When Ru segregant at the Σ3 (112)[1-10] STGB in bcc Mo (replacing molybdenum 1.4 Å from the grain-boundary plane, one solute atom for every 0.73 nm²) is calculated with r²SCAN (remark: this method missed its lab check), the segregation energy from a substitutional site in bulk Mo (negative if bound) is -0.43 eV. We ran r²SCAN on Mn at the coincidence interface of Mo(110) with Ta-terminated WC-type TaN(0001) (one solute atom per 1.05 nm², matched at 15:14 surface cells, rotated by 0.4°, TaN strained by 1.4% and -0.7%) (remark: not checked against measurements; an idealized interface, with no sites tried inside the TaN) and found that its segregation energy from a substitutional site in bulk Mo (negative if bound) (most stable site) is -0.13 eV. We ran RPBE on F segregated to the coincidence interface between Mo(001) and TiN(001) (one solute atom per 0.79 nm², with TiN strained -0.7% and -0.7% to fit a 8:9 surface-cell match at 45° rotation) (remark: not checked against measurements; an idealized interface, with no sites tried inside the TiN) and found that its segregation energy from a substitutional site in bulk Mo (negative if bound) (most stable site) is -3.63 eV.